gas-phase ligand exchange between BBr$_3$ and Si$_2$H$_6$ to form BHBr$_2$ and SiH$_3$SiH$_2$Br
functional: ωB97M-V//ωB97X-D3(BJ)
κ$_{Eckart}$ (highest TS, 100 °C): 1
κ$_{Eckart}$ (highest TS, 200 °C): 1
κ$_{Eckart}$ (highest TS, 300 °C): 1
κ$_{Eckart}$ (highest TS, 400 °C): 1

gas-phase reaction MoOF4 + Si(OH)(CH3)(OSiH3)2 → MoO(OSi(CH3)(OSiH3)2)F3 + HF, second reactant: a molecular model of a silanol beside a methyl; surface modeled: a low-k organosilicate
functional: ωB97M-V//ωB97X-D3(BJ) (ωB97X-V for some structures)
κ$_{Eckart}$ (highest TS, 100 °C): 1
κ$_{Eckart}$ (highest TS, 200 °C): 1
κ$_{Eckart}$ (highest TS, 300 °C): 0.99
κ$_{Eckart}$ (highest TS, 400 °C): 0.98

gas-phase conversion of Rh(CH$_2$CHCH$_2$)(CO)$_2$ to RhCl(CO)$_2$ via protonolysis by HCl with release of CH$_3$CHCH$_2$
functional: ωB97M-V//ωB97X-D3(BJ)
κ$_{Eckart}$ (highest TS, 100 °C): 2.5
κ$_{Eckart}$ (highest TS, 200 °C): 1.7
κ$_{Eckart}$ (highest TS, 300 °C): 1.4
κ$_{Eckart}$ (highest TS, 400 °C): 1.3

gas-phase conversion of Pt(CH$_2$CHCH$_2$)$_2$ to Pt(CH$_2$CHCH$_2$)(CH$_3$O) via protonolysis by CH$_3$OH with release of CH$_3$CHCH$_2$
functional: ωB97M-V//ωB97X-D3(BJ)
κ$_{Eckart}$ (highest TS, 100 °C): 1
κ$_{Eckart}$ (highest TS, 200 °C): 1
κ$_{Eckart}$ (highest TS, 300 °C): 1
κ$_{Eckart}$ (highest TS, 400 °C): 1